| Crystal | Space group | Functional | Remark | Result |
|---|---|---|---|---|
| F-43m ZnSe(110) on Pnma CsPbBr3(010) | - | r2SCAN+rVV10 with HSE06 band edges | - | hole barrier from ZnSe into CsPbBr3 -0.0462 eV; electron barrier from CsPbBr3 into ZnSe 0.628 eV |
| Ta3Mn3N | I41md | DFT (r2SCAN) | - | shear modulus G 137 GPa; Young's modulus 323 GPa |
| V3MgO4 | C2/m, monoclinic | hybrid DFT (HSE06) | - | calculated band-gap energy 3.2 eV |
| cubic SrS (100) contacted by hexagonal AuSn (10-11) | - | r2SCAN+rVV10 with HSE06 band edges | this method failed a lab check: a barrier's change between two metals on one substrate | n-type Schottky barrier height 1.51 eV; p-type Schottky barrier height 1.90 eV |